formula; symmetry; case; theory; interfacial work of adhesion Wa to (111)-oriented nickel, computed with the PBEsol functional [J/m2]
Ta3AlC2; P63/mmc; partner: Ni(111); DFT-PBEsol; 5.31